compound  symmetry  system  method  remark  result
Mg2MnI6  P-31m  2D sheet, 1L  HSE06  -  E_vac − E_CBM 2.82 eV
PtNiAgAl3 (11-20) surface  P3m1  5.8 Å thick  EV93  -  workfunction 3.89 eV
ordered Ba0.5Sr0.5AgTeF  P4mm  hydrogen at the fluorine position, site fraction 1/8  BEEF-vdW  doubtful: it includes the strain energy of another functional's geometry  substitution energy 5.21 eV
Au3In2Bi2  C2/m  -  r²SCAN  -  E_form -0.06 eV per atom
CdBe2Se2S  Cc  -  PET-OMAD-S (machine-learned potential)  -  v_t (polycrystal) 2.761 km/s; θ_D from the mean sound velocity 343.7 K
Cu2ZnSiSe4  Pmn21  As substituting for Zn, 1 in 4  r²SCAN+rVV10  -  net spin magnetisation per cell 1 μ_B; highest spin moment of any atom 0.365 μ_B
Ti4N  Pm-3m  fluorine at the nitrogen position, dopant: F, 25%  vdW-DF2  -  near-Fermi-level density of states (DOS, window half-width ≈ 0.4 eV) 0.975 states/eV per atom
TaRuO4  I41md  -  MACE-MPA-0 (machine-learned potential)  -  E_form -2.12 eV per atom